compound & case & theory & remark & largest displacement of a host atom [Å] & strain energy of the host lattice [eV] \\
\hline
transition state for C penetration into the Si-terminated IrSi(011) surface & axes b < a < c, 1.3 C atoms/nm², between its most stable site up to 2.15 Å deep and that 2.15 to 4.3 Å deep & rev-vdW-DF2 & a whole plane shifted sideways, so it may depend on the slab's size & 0.97 & 2.48 \\